Calculated properties

crystal  space group  theory  result
AgIn5  Cmmm  optB88-vdW  density of electronic states g(E) within roughly 0.2 eV on either side of the Fermi level 0.443 states/eV per atom
RuTiCa4O8  #65  r2SCAN-L  magnetic moment per atom 0.1 μ_B/atom